DFT results

tetragonal CuNb4Si in P4/mcc, (201) facet by r2SCAN => γ_surf 2.53 J/m^2
monoclinic AlRbI3 in P21/c, (11-3) facet by r2SCAN+rVV10 => γ_surf 0.16 J/m^2
orthorhombic SnHf3C in Cmcm, (021) facet by r2SCAN => γ_surf 2.00 J/m^2
LiTa3O8 in P21/c, (101) surface by r2SCAN => γ_surf 1.15 J/m^2
Hf4NiGa in P4/mcc, (101) surface by r2SCAN => γ_surf 1.98 J/m^2
R-phase FeBiO3, (11-20) facet by r2SCAN+U+rVV10 => γ_surf 1.37 J/m^2
Na3Sn in I4/mmm, (211) surface by r2SCAN => γ_surf 0.34 J/m^2
C49 TiSi2 in Cmcm, (101) surface by r2SCAN+rVV10 => γ_surf 1.95 J/m^2
orthorhombic ThGe2 in Cmmm, (131) facet by r2SCAN => γ_surf 1.09 J/m^2
tetragonal GaCa2PN4 in I-4, (100) facet by r2SCAN => γ_surf 1.61 J/m^2
triclinic Sc2Te5O13 in P-1, (001) facet by r2SCAN+D4 => γ_surf 0.37 J/m^2
orthorhombic Sn8Hf7GeO32 in Fmmm, (010) facet by r2SCAN => γ_surf 1.25 J/m^2
tetragonal ordered Cd0.8Zn0.2Te in I-4, (211) facet by r2SCAN+rVV10 => γ_surf 0.50 J/m^2
RbYTe2 in P63/mmc, (10-12) surface by r2SCAN => γ_surf 0.39 J/m^2
trigonal Al2CaGe2 in P-3m1, (20-21) facet by r2SCAN => γ_surf 0.83 J/m^2
orthorhombic Al4CoMg in Pmma, (101) facet, non-spin-polarized by r2SCAN => γ_surf 1.27 J/m^2
EuGe2-type CaSi2, (11-22) facet by r2SCAN+rVV10 => γ_surf 0.89 J/m^2
monoclinic V3RbO8 in P21/m, (10-2) facet by r2SCAN => γ_surf 0.30 J/m^2
hexagonal perovskite NiBaO3, (10-10) facet, non-spin-polarized by r2SCAN+U => γ_surf 0.69 J/m^2
trigonal PdCaTeO6 in P-31c, (10-12) facet by r2SCAN => γ_surf 1.19 J/m^2
orthorhombic Cu2Ti in Cmcm, (001) facet by r2SCAN => γ_surf 1.81 J/m^2
Ni7SnO16 in P-3m1, (01-13) surface, no spin by r2SCAN+U+rVV10 => γ_surf 1.09 J/m^2
orthorhombic RhHoO3, (010) facet by r2SCAN (remark: may be polar) => γ_surf 2.18 J/m^2
orthorhombic GaNi8As2 in Immm, (110) facet, non-spin-polarized by PBEsol => γ_surf 1.74 J/m^2